Computed values

Task: estimate the r²SCAN+U result for the (101) BaNiPdO4 surface [Imma, No. 74] (outermost layer a half layer of Ni, subsurface Ba, from the bulk band edges).
Answer: conduction band minimum below the vacuum level 1.11 eV

Q: What does r²SCAN+rVV10 give for the (101) Bi2AlSe2BrCl4 surface [P-1, No. 2] (outermost layer a half layer of Br, subsurface Cl, from the bulk band edges)?
A: The conduction band minimum below the vacuum level is 5.17 eV.

Task: estimate the r²SCAN+rVV10 result for the (110) C16H14N2O4Pb surface [C2/c, No. 15] (outermost layer a half layer of H, subsurface H, from the bulk band edges).
Answer: conduction band minimum below the vacuum level 2.74 eV

Task: estimate the DFT-r2SCAN result for the (100) ErVO4 surface [I41/amd, No. 141] (outermost layer O, subsurface ErVO2, from the bulk band edges) (remark: 4f levels left out).
Answer: conduction band minimum below the vacuum level 4.71 eV

Task: estimate the DFT-r2SCAN result for the (001) LaSbO4 surface [P21/c, No. 14] (outermost layer O, subsurface LaO, from the bulk band edges).
Answer: conduction band minimum below the vacuum level 2.16 eV

Task: estimate the DFT-HSE06 result for the (30-1) surface of As2O3 [P21] (ending in O over O and AsO, from the bulk band edges).
Answer: conduction band minimum below the vacuum level 2.25 eV

Task: estimate the DFT-r2SCAN result for the (101) Cu4TiSe4 surface [I-42m, No. 121] (outermost layer a half layer of Cu, subsurface Se, Cu, Se and CuTi, from the bulk band edges).
Answer: conduction band minimum below the vacuum level 3.45 eV

Task: estimate the DFT-r2SCAN result for the (310) surface of quadruple perovskite CaCu3Mn4O12 [Im-3] (ending in Cu (out of Cu2Mn2) over 3 O, from the bulk band edges).
Answer: conduction band minimum below the vacuum level 5.09 eV

Task: estimate the DFT-HSE06 result for the (010) BaSi7N10 surface [Pc, No. 7] (outermost layer N, subsurface Ba, 2 Si and 2 N, from the bulk band edges).
Answer: conduction band minimum below the vacuum level 0.23 eV

Task: estimate the DFT-HSE06 result for the (01-11) Rb2ZrF6 surface [P-3m1, No. 164] (outermost layer 2 F, subsurface F, from the bulk band edges).
Answer: conduction band minimum below the vacuum level 1.30 eV

In the lab, SiO2 (phase not stated) shows an electron affinity of 0.9 eV.
Task: estimate the DFT-HSE06 result for the (110) SiO2 surface [Cc, No. 9] (outermost layer O, subsurface SiO, from the bulk band edges).
Answer: conduction band minimum below the vacuum level 3.34 eV

Q: What does DFT-HSE06 give for the (02-21) C8H2Cu2O6 surface [R-3, No. 148] (outermost layer O, subsurface 2 O (out of HCO2), HC (out of HCO2) and Cu, from the bulk band edges)?
A: The conduction band minimum below the vacuum level is 4.44 eV.

Q: What does DFT-HSE06 give for the (01-12) MnSc2SnO6 surface [R3, No. 146] (outermost layer 2 O, subsurface Mn, from the bulk band edges)?
A: The conduction band minimum below the vacuum level is 2.19 eV.

Q: What does r²SCAN+rVV10 give for the (100) Sr5In2P6 surface [Pbam, No. 55] (outermost layer Sr, subsurface P and P, from the bulk band edges)?
A: The conduction band minimum below the vacuum level is 3.13 eV.

Task: estimate the DFT-HSE06 result for the (10-10) surface of MgZn4S5 [P3m1] (ending in Zn5S5 over Mg2Zn3S5, from the bulk band edges).
Answer: conduction band minimum below the vacuum level 3.48 eV

Q: What does DFT-r2SCAN give for the (100) surface of KCa(NH2)3 [P21/c] (ending in half a plane of H over half a plane of H and N, from the bulk band edges)?
A: The conduction band minimum below the vacuum level is 1.11 eV.

Task: estimate the r²SCAN+rVV10 result for the (100) surface of Ba3AlAs3 [Cmce] (ending in 2 Ba over 2 As, from the bulk band edges).
Answer: conduction band minimum below the vacuum level 2.16 eV

Task: estimate the DFT-HSE06 result for the (11-1) ordered ZnSiAs0.5P1.5 surface [C2, No. 5] (outermost layer SiP, subsurface ZnP, from the bulk band edges).
Answer: conduction band minimum below the vacuum level 3.89 eV

Q: What does DFT-r2SCAN give for the (010) surface of CaAl2O4 [P21/m] (ending in CaAl2O4 over CaAl2O4, from the bulk band edges)?
A: The conduction band minimum below the vacuum level is -0.09 eV.

Task: estimate the DFT-r2SCAN result for the (110) Gd2Ru2O7 surface [Fd-3m, No. 227] (outermost layer a half layer of GdRu, subsurface 2 O, from the bulk band edges).
Answer: conduction band minimum below the vacuum level 4.14 eV

Q: What does DFT-r2SCAN give for the (111) half-Heusler GdPtSb surface (outermost layer Sb, subsurface Pt, from the bulk band edges)?
A: The conduction band minimum below the vacuum level is 4.58 eV.

Q: What does DFT-r2SCAN give for the (0001) rhombohedral K2Sn2O3 surface (outermost layer a half layer of K, subsurface Sn, from the bulk band edges)?
A: The conduction band minimum below the vacuum level is 1.21 eV.

Task: estimate the r²SCAN+rVV10 result for the (110) Ag3CuIn4Te8 surface [P-4, No. 81] (outermost layer AgCuIn2Te4, subsurface Te, from the bulk band edges).
Answer: conduction band minimum below the vacuum level 4.59 eV

Task: estimate the r²SCAN+rVV10 result for the (010) surface of K3Os(SO2)(CN)4·H2O [P-1] (ending in H over OH (out of ONH), N (out of ONH) and KC, from the bulk band edges).
Answer: conduction band minimum below the vacuum level 2.84 eV